{"compound": "ThCr2Si2-type BaPd₂As₂", "method": "PET-OMat-S (machine-learned potential)", "volume [Å³/atom]": 22}
{"compound": "trigonal Sn₂SiGe₃", "space_group": "#156", "system": "In(Sn) (next to 3 Ge and 1 Si), on 1 of 8 sublattice sites", "method": "LAK", "remark": "doubtful: it includes the strain energy of another functional's geometry", "substitution energy [eV]": 0.2}
{"compound": "InN (11-20) surface", "system": "8.8 Å thick film", "expt.": "bulk InN (wurtzite, P63mc): band gap 0.69 eV (298 K)", "method": "DFT-HSE06", "calculated smallest direct gap [eV]": 1.260}
{"compound": "β-Nb₂N", "method": "r²SCAN+rVV10", "density of states within about 0.4 eV of the Fermi level [states/eV per atom]": 0.394}
{"compound": "LaYNb2O8", "space_group": "C2", "method": "SevenNet-l3i5 (machine-learned potential)", "shear modulus (Hill average) [GPa]": 40.12, "Young's modulus (Hill average) [GPa]": 107.4, "Poisson's ratio (Hill average)": 0.338}
{"compound": "trigonal AuCuSb₂ (10-10) surface", "space_group": "#164", "system": "3.7 Å thick film", "method": "DFT-PBEsol", "surface energy [J/m2]": 0.4}
{"compound": "Pb2Cd2Se3S", "space_group": "I4/mmm", "method": "MACE-MPA-0 (machine-learned potential)", "elastic Debye temperature [K]": 203.1}
{"compound": "thortveitite-type In₂Ge₂O₇ (110) surface", "system": "10.5 Å thick film", "method": "PBE0@PBE", "ionization energy [eV]": 9.2}
{"compound": "rhombohedral Sn₂GeSi", "space_group": "#160", "method": "PBE+D3", "remark": "without LO-TO splitting", "top optical phonon [cm-1]": 325}
{"compound": "rhombohedral PbSnSSe (11-20) surface", "space_group": "#160", "system": "12.8 Å thick film", "method": "DFT (LDA)", "electron affinity [eV]": 3.8}
{"compound": "In2TeSe", "space_group": "C2/m", "method": "rev-vdW-DF2", "mean electron mass [m_e]": 0.13}
{"compound": "tetragonal Ta₂NbVSe₁₆", "space_group": "#97", "method": "DFT-r2SCAN", "net moment [μB/atom]": 0.1}
{"compound": "tetragonal MnCuInAl (110) surface", "space_group": "#99", "system": "6.3 Å thick film", "method": "DFT-PBE", "mean distance to the nearest neighbour [Å]": 2.625, "distance between the film's outermost nuclei [Å]": 4.991, "shortest distance between two atoms [Å]": 2.540}
{"compound": "orthorhombic Ni₂Cu₃ (001) surface", "space_group": "#71", "system": "18.6 Å thick film", "method": "vdW-DF-C09", "remark": "doubtful", "density of states within about 0.2 eV of the Fermi level [states/eV per atom]": 0.833}
{"compound": "tetragonal NiCu₂ (001) surface", "space_group": "#139", "system": "21.1 Å thick film", "method": "DFT-PBEsol", "mean distance to the nearest neighbour [Å]": 2.473, "distance between the film's outermost nuclei [Å]": 19.32, "shortest distance between two atoms [Å]": 2.451}
{"compound": "trigonal InGaAlN₃ (11-20) surface", "space_group": "#156", "system": "4.9 Å thick film", "method": "vdW-DF2", "electron affinity [eV]": 4.6}